First-principles data

| compound | symmetry | case | theory | remark | result |
|---|---|---|---|---|---|
| α-quartz SiO2 | P3221 | P on Si's site next to a vacancy of O, charge 0, spin 1/2, about C1 symmetry | DD-PBE0 on HSE06 geometries | - | total spin-up minus spin-down population of the O atoms 0.28 electrons; total spin-up minus spin-down population of the P atoms 0.28 electrons; total spin-up minus spin-down population of the Si atoms 0.44 electrons |
| underdense amorphous InGaZnO₄ of density 4.75 g/cm³ | - | Ga atom (bonded to 4 O; 3.67 Å from the defect) (the higher in coupling of 2 such) at an O vacancy holding one H (charge +1; as H on metal; the missing O was bonded to 2 In, 1 Ga and 1 Zn; nearest metals Ga at 2.0 Å, In at 2.0 Å, In at 2.5 Å, Zn at 2.8 Å and Zn at 3.5 Å) | HSE06 on r2SCAN geometries | such values missed their lab check; a learned potential made the glass | C_Q (e²qQ/h) of ⁷¹Ga 22.1 MHz |
| reaction Ru(dmpd)2(g) + 3/2 CH3OH(g) → Ru(s) + 7 C2H4(g) + 3/2 CO(g) | - | dmpd: 2,4-dimethylpentadienyl | optB88-vdW//rev-vdW-DF2 | this method missed its lab check, putting depositions too far uphill | electronic reaction energy ΔEr 4.48 eV; thermodynamic driving force as ΔG of reaction at 200 °C, each gas at 1 bar -0.86 eV; thermodynamic driving force as ΔG of reaction at 300 °C, each gas at 1 bar -1.85 eV; thermodynamic driving force as ΔG of reaction at 400 °C, each gas at 1 bar -2.84 eV |